{"compound": "Rh_Ru in a-Ru46W28N26", "system": "mean of the per-site values", "method": "PBEsol on r2SCAN geometries", "remark": "not checked against measurements; a learned potential made the glass; only 2 sites gave a value; sites were chosen for an easy hop of the host's atom", "binding energy to a neighboring Ru vacancy (positive = attractive) [eV]": 0.12}
{"compound": "Ag on Ru's site in amorphous Ru37Ta37N26", "system": "mean over sites", "method": "PBEsol on r2SCAN geometries", "remark": "not checked against measurements; a learned potential made the glass; only 1 site gave a value; sites were chosen for an easy hop of the host's atom", "binding energy to a neighboring Ru vacancy (positive = attractive) [eV]": -0.11}